Calculated properties

compound  symmetry  case  theory  remark  result
ZrNCl  -  sheet, -2.4% biaxial strain in its plane  HSE06@PBE  -  VBM depth below vacuum 7.0 eV
niobium phosphide (NbP)  P63/mmc  -  r2SCAN meta-GGA  doubtful  avg. Fermi velocity vF 3.029 10⁵ m/s
InSc2N3  Immm  -  DFT (PBE)  -  average volume per atom 12 Å^3/atom
spinel Ge2SiN4  -  -  HSE06@PBE  -  theoretical energy gap 2.9 eV